Computed values

Task: estimate the r2SCAN result for Zr6AgSn [Pm-3].
Answer: density of states within about 0.2 eV of the Fermi level 0.669 states/eV per atom, shear modulus (Hill average) 57.94 GPa, Young's modulus (Hill average) 147.0 GPa, elastic constant C11 207.0 GPa, elastic constant C12 55.26 GPa and elastic constant C44 48.33 GPa